Calculated properties

polar orthorhombic (Pca21) HfO2 with Gd on 6.25% of the cation sites and compensating vacancies on 1.56% of the O sites, clamped to the polar phase's (001) plane at +1% biaxial strain, in its own lowest orientation, one quasi-random Hf30Gd2O63 cell by r2SCAN+rVV10 (remark: not checked against measurements) → energy relative to the polar Pca21 film -5.7 meV per formula unit